Simulation summary

## Ta4TiC2N3 (No. 156)
DFT-LDA results
ΔEf: -1.08 eV atom⁻¹

## ordered Cd0.2Hg0.4Zn0.4O (No. 160)
r2SCAN+D3(BJ) results
ΔEf: -0.93 eV atom⁻¹

## TiAl2Si (I4/mmm)
RPA@r2SCAN results
remark: doubtful: it includes the strain energy of another functional's geometry
ΔEf: -0.36 eV atom⁻¹

## ordered Ta0.5Nb0.5MoC (No. 156)
r2SCAN-L results
remark: doubtful: it includes the strain energy of another functional's geometry
ΔEf: -0.39 eV atom⁻¹